Computed values

vacant O site near the interface of SiO2 on both polar faces of Al0.25Ga0.75N, d = 4.4 Å into a-SiO2 from the metal-polar (0001) Al0.25Ga0.75N interface (#1), 2 Si nearest neighbours by HISS (remark: one site in one model; includes a wider rearrangement of the stack; not converged with the cell's size; the same calculation in HSE06 missed its lab check) => transition level above valence band of Al0.25Ga0.75N (+2/+1) 2.95 eV, transition level above valence band of Al0.25Ga0.75N (+1/0) 3.79 eV
zinc-blende ZnSe (No. 216), H_i, BTE-RTA, T = 300 K, q = +1, n_def = 1e20 cm⁻³, carrier-phonon scattering not included by HSE06 (partly with r2SCAN force constants) + T-matrix and Boltzmann transport (remark: the same calculation in r2SCAN missed its lab check on dopants that give free carriers; the defect's scattering is probably a little low; rough, as an atom is too loosely held to be harmonic) => phonon frequency (below which 50% of the heat is carried) 1.7 THz, phonon mean free path (below which 50% of the heat is carried) 52 nm
amorphous InGaZnO4 (cooled at 3 K/ps), Zn atom (bonded to 4 O; 3.60 Å from the defect) at an O vacancy holding one H (charge -1; as H on metal; the missing O was bonded to 3 Ga; nearest metals Ga at 1.7 Å, Ga at 2.0 Å, Ga at 2.2 Å, Ga at 3.0 Å and Zn at 3.3 Å) by DFT-r2SCAN (remark: such values missed their lab check; a learned potential made the glass; metals trap two of the electrons, and in HSE06 such forms are almost never as stable as charge +1) => quadrupole coupling C_Q of ⁶⁷Zn 28.8 MHz, field-gradient asymmetry η 0.60
rutile SnO2 (P42/mnm), Al on Sn's site next to Ta on Sn's site, in its lowest form at each charge by HSEsol (remark: not checked against measurements) => lowest principal value of the elastic dipole (positive if it expands the crystal) (charge 0) -18.8 eV, middle principal value of the elastic dipole (positive if it expands the crystal) (charge 0) -13.9 eV, highest principal value of the elastic dipole (positive if it expands the crystal) (charge 0) -9.9 eV
hexagonal Ti2AlN (No. 194), Cl bound to the Ti vacancy, Cl with 3 Ti neighbors, one Al vacates its site to form the antisite Al_Ti by DFT-r2SCAN => vibrational energy ħω of Cl in the fixed host (lowest of three modes) 29 meV, vibrational energy ħω of Cl in the fixed host (middle of three modes) 31 meV, vibrational energy ħω of Cl in the fixed host (highest of three modes) 36 meV
wet-etch step in which aqueous HF and H3O⁺ together break the Ge-O bond of the SiGe oxide model GeF3-OSiH3, associative mechanism, 3 additional explicit waters, preformed etchant complex at 1 mol/L by LC-ωPBE-D3(BJ)/SMD//B3LYP-D4 (remark: this method missed its lab check; the change with temperature is unreliable; the vibrations don't confirm a saddle) => log10 of the Eyring rate per bond in s⁻¹ (80 °C, 1 mol/L of preassociated etchant) 6.3
MFM capacitor at 0 V (ferroelectric: tetragonal P4mm BaTiO3 (001), both electrodes: Pt (001)), 17 cation planes thick, ending in TiO2, fcc Pt strained to fit the film, abrupt single-domain model, with Sn in place of all the outermost cations at its top interface, polarized toward the top interface, reached by spontaneous reversal from the opposite polarity, planes counted from the interface that the polarization points away from by r2SCAN+rVV10 (remark: not checked against measurements) => density of states at the Fermi level in cation plane 13 0.00034 per eV per cation, density of states at the Fermi level in cation plane 14 0.00031 per eV per cation, density of states at the Fermi level in cation plane 15 0.010 per eV per cation, density of states at the Fermi level in cation plane 16 0.017 per eV per cation, density of states at the Fermi level in cation plane 17 0.089 per eV per cation
an O vacancy with added H near the interface of Al2O3 on 4H-SiC(0001), 0.8 Å into the amorphous Al2O3 from interface 1, the Si face, (0001), of 4H-SiC against Al2O3 by HISS (remark: one site in one model; one charge is only metastable; the glass itself may hold the carrier; the same calculation in HSE06 missed its lab check) => transition level above valence band of 4H-SiC (+1/0) 3.90 eV
an O vacancy with added N near the interface of amorphous Al2O3 on β-Ga2O3(-201), 1.1 Å into the β-Ga2O3 from interface 1 by HISS (remark: one site in one model; the same calculation in HSE06 missed its lab check) => transition level above valence band of β-Ga2O3 (+1/0) 2.17 eV, transition level above valence band of β-Ga2O3 (0/-1) 3.73 eV
hydroxylated α-cristobalite SiO2(101) (single silanols, 4.9 OH/nm²), band of the bend of OH bonded to Si (mixed with the Si-O stretch of OH bonded to Si; motion of the slab's own bonds; the higher in wavenumber of 2 such; 2 modes per cell) at the reacting site after the step O-SiMe3* + MoO2Cl2 → O-MoO2Cl* + SiMe3Cl (earlier: SiMe3(NMe2) binds at O-H and loses NMe2 as HNMe2), 1.6 nm² per periodic cell by DFT-PBEsol (remark: such values missed their lab check in r2SCAN+rVV10; the product may have lower forms) => harmonic wavenumber (intensity-weighted mean) 967 cm-1
gaseous Zn(SiH3)2, name: bis(silyl)zinc by binary-encounter-Bethe (BEB) theory on G0W0 levels//ωB97X-D3(BJ) (remark: this method missed its lab check) => peak total electron-impact ionization cross section 12.8 Å²
adsorbate-free 4H-SiC(11-20) surface, surface C atom (bonded to H and 3 Si; level with the adsorbate-free surface's top heavy atom) beside reacted EtOH (split into C2H5O (on Si) and H (on C)), coverage 0.93 × 10¹⁴ cm⁻² by HSE06 ΔSCF on r2SCAN+rVV10 geometries (remark: other products may be lower) => core-level C 1s binding energy (from the vacuum level of the adsorbate-free surface, calibrated to one measured line) 288.90 eV, core-level C 1s binding-energy shift (relative to the substrate's own line) 1.00 eV
hexagonal BN, Mg_B–V_N center, at the measured lattice, charge +1, spin 1/2, about Cs symmetry, nucleus: N with 3 B at 1.46 to 1.49 Å, 2.5 Å from the atom with the most spin, mean of 2 alike by DFT-HSE06 => isotropic ¹⁴N hyperfine coupling a 1.98 MHz, axial ¹⁴N hyperfine coupling b (A∥ = a + 2b) 0.48 MHz, quadrupole coupling eQVzz/h of ¹⁴N 0.77 MHz, field-gradient asymmetry η 0.40, net spin on the atom (in its Voronoi cell) 0.007 electrons, net s spin on the atom (in its PAW sphere) 0.001 electrons
a-InGaZnO (In:Ga:Zn = 3:1:1), In atom (with a share of the trapped electrons; neighbours O at 2.14, 2.15, 2.23 and 2.41 Å; nearest metal In at 2.85 Å; 4.0 Å from the defect) at interstitial H (charge -1; as a hydroxyl; nearest metals Zn at 2.3 Å, In at 2.5 Å, Zn at 2.5 Å, In at 2.7 Å and In at 3.0 Å) by HSE06 on r2SCAN geometries (remark: such values missed their lab check, which had only other elements; a learned potential made the glass; metals trap two of the electrons, and in HSE06 such forms are almost never as stable as charge +1) => quadrupole coupling C_Q of ¹¹⁵In -325 MHz, field-gradient asymmetry η 0.46
gaseous YCl3(CO), name: carbonyltrichloroyttrium by G0W0@ωB97X-D3(BJ)//ωB97X-D3(BJ) (remark: not checked against measurements) => binding energy of occupied level 7 (counted from the highest, with levels of like energy grouped) 21.5 eV, binding energy of occupied level 8 (counted from the highest, with levels of like energy grouped) 23.8 eV, binding energy of occupied level 9 (counted from the highest, with levels of like energy grouped) 24.1 eV, binding energy of occupied level 10 (counted from the highest, with levels of like energy grouped) 33.8 eV, binding energy of occupied level 11 (counted from the highest, with levels of like energy grouped) 37.6 eV
aqueous oxidation of the Si-H bond of Si(CH3)3-H (a cluster model of hydrogen-rich SiC or SiCO) by peracetic acid, concerted oxidation with 3 additional explicit waters, etchant concentration 1 mol L⁻¹ by r2SCAN-D4/SMD//B3LYP-D4 (remark: this method missed its lab check; the change with temperature is unreliable; B3LYP-D4 and ωB97M-V disagree, so the saddle may be misplaced) => log10 of the Eyring rate per bond in s⁻¹ (80 °C, 1 mol/L of etchant) 1.7
aqueous cleavage of the Si-N bond of Si(OH)F2-NHSiH3 (a cluster model of silicon nitride) by the HO2⁻ anion with its O-O bond intact, associative pathway, 3 additional explicit waters, etchant concentration 1 mol/L by ωB97M-V/C-PCM//B3LYP-D4 (remark: this method missed its lab check; a deeper minimum may come first, from which it would be higher; ωB97M-V's Si-N barriers are far below those from measured etch rates) => Gibbs energy barrier at 25 °C (largest rise from the reactants or any minimum reached first) 44.3 kJ/mol, log10 of the Eyring rate per bond in s⁻¹ (25 °C, 1 mol/L of etchant) 5.0
Ge segregant at the coincidence interface between Cu(111) and β-Si3N4(0001), area per solute 0.50 nm², supercell with 9:1 surface cells, rotation angle 0°, in-plane strains in Si3N4 of -0.3% and -0.3% by DFT-PBEsol (remark: the same calculation in r2SCAN missed its lab check; an idealized interface, with no sites tried inside the Si3N4; the fracture surfaces are metastable; the conductor would break within itself first; holds only for this coverage, as the guest rebuilds the face; includes a transfer of charge that parted faces wouldn't have) => Rice-Wang change in the work of separation per solute atom (negative if embrittling) (solute on the Si3N4 fracture surface) -0.28 eV
interstitial Mn atom in amorphous hydrogenated silicon nitride, a-SiN:H, containing 20 at.% H, 0 charge state, average over supercells by r2SCAN+rVV10 on r2SCAN geometries (remark: not checked against measurements; the glass is a bond-switching model; a lower path may be missing; the guest binds to a flaw of the glass in some cells) => barrier to migrate 10 Å from its lowest site 2.59 eV
a-InGaZnO (In:Ga:Zn = 1:1:4), O atom (bonded to 4 Zn; 3.41 Å from the defect) at an O vacancy with one H 2.1 Å away (charge -1; as H on metal; the missing O was bonded to 1 Ga and 2 Zn; the metals nearest to the vacant site are Ga at 1.5 Å, Zn at 1.6 Å, Zn at 1.9 Å, Ga at 3.3 Å and Zn at 3.4 Å) by HSE06 on r2SCAN geometries (remark: such values missed their lab check; a learned potential made the glass; it may ionize in a larger cell; metals trap two of the electrons, and in HSE06 such forms are almost never as stable as charge +1) => quadrupole coupling C_Q of ¹⁷O 1.52 MHz
Al on P's site in free-standing monolayer phosphorene by rev-vdW-DF2 (remark: not checked against measurements) => formation energy when neutral (from fcc Al and black P) 0.16 eV, formation energy when neutral (with P from the monolayer itself and the rest from the elements) 0.26 eV
interstitially incorporated N2 molecule in amorphous gallium-zinc oxide (Ga:Zn molar ratio of 1:2) by DFT-r2SCAN (remark: a learned potential made the glass; not checked against measurements; a lower hop is often missed; one hop doesn't show how mobile it is) => standard deviation over sites beside voids of the lowest single-hop barrier (charge 0, N2 moves to another place) 0.42 eV
bare Mo(110) slab, C atom (bonded to 3 H and C; C-C 1.52 Å) of intact adsorbed Ru(EtCp)2, coverage 0.89 × 10¹⁴ cm⁻² by r2SCAN ΔSCF on r2SCAN+rVV10 geometries (remark: its lab check passed, but had no case like this; partly dissociated, with a bond stretched by over 18%) => core-level C 1s binding energy (from the Fermi level, calibrated to one measured line) 284.97 eV
O_i defect in amorphous In-Zn oxide, cation ratio In:Zn = 5:1, at a site where it rests at charge 0 as a peroxide ion, with O bonded to Zn at 1.98 Å, Zn at 2.05 Å, In at 2.22 Å, and O bonded to Zn at 2.01 Å, In at 2.42 Å, In at 2.44 Å, Fermi level at the conduction band minimum, against ½O2 by DD-PBE0 (remark: a learned potential made the glass; not checked against measurements, and a related check on crystals missed; one site in one model; includes a lasting rearrangement of the glass) => formation energy (charge -2) -0.86 eV